DFT results

RuCo$_2$Ni$_2$Si$_{10}$ (R3m, no. 160) (at p = 3 GPa) was studied in HSE06, where its computed energy gap equals 0.00 eV.